Computed values

r2SCAN+rVV10 predicts that Cs2Pt3Se4 [Fmmm] has a maximum phonon frequency of 239 cm-1, a first moment of the normalized phonon density of states of 124 cm-1, an equivalent Debye temperature for the first phonon frequency moment of 237 K, a maximum phonon gap of 28 cm-1, a ZPE of 23.0 meV/atom and a heat capacity per unit mass at constant volume and 298 K of 0.185 kJ/(kg K).
r2SCAN meta-GGA predicts that silver lanthanum molybdate [I-4] has a maximum phonon frequency of 899 cm-1, a maximum longitudinal phonon frequency at the Gamma point of 896 cm-1, a first moment of the normalized phonon density of states of 345 cm-1, an equivalent Debye temperature for the first phonon frequency moment of 662 K, a maximum phonon gap of 341 cm-1 and a ZPE of 64.2 meV/atom.
r2SCAN meta-GGA gives ZrTa2N [P4/nmm] a maximum phonon frequency of 560 cm-1, a first moment of the normalized phonon density of states of 233 cm-1, an equivalent Debye temperature for the first phonon frequency moment of 446 K, a maximum phonon gap of 206 cm-1, a ZPE of 43.3 meV/atom and a heat capacity per unit mass at constant volume and 298 K of 0.187 kJ/(kg K).
r2SCAN+rVV10 gives Fr2PdCl5 [P4/mmm] (remark: may be too low, without LO-TO splitting) a maximum phonon frequency of 326 cm-1.